Calculated properties

[r2SCAN+rVV10] PuAu2Br6 (space group C2/c, no. 15): energy of formation = -0.86 eV per atom
[DFT-r2SCAN] Cu4Tm3Ge4 (space group Immm, no. 71): energy of formation = -0.69 eV per atom
[DFT-r2SCAN] Ca4Rh7As6 (space group Im-3m): energy of formation = -0.92 eV per atom
[DFT-r2SCAN] TiLi8O6 (space group P63cm, no. 185): energy of formation = -2.33 eV per atom
[DFT-r2SCAN] Au3PtSc4 (space group Pmm2, no. 25): energy of formation = -0.97 eV per atom
[DFT-r2SCAN] Sn2In3Ba2 (space group C2/m, no. 12): energy of formation = -0.57 eV per atom
[DFT-r2SCAN] MgAl4 (space group I4/m): energy of formation = 0.02 eV per atom
[DFT-r2SCAN] ScGdGe (space group I4/mmm, no. 139): energy of formation = -0.85 eV per atom
[DFT-r2SCAN] TaNpO5 (space group C2/c, no. 15): energy of formation = -3.21 eV per atom
[DFT-r2SCAN] Zr3Ga3Al (space group C2/m): energy of formation = -0.68 eV per atom
[DFT-r2SCAN] AuAg2Sr2 (space group C2/m, no. 12): energy of formation = -0.46 eV per atom
[DFT-r2SCAN] Ra2ScAmO6 (space group Fm-3m): energy of formation = -3.14 eV per atom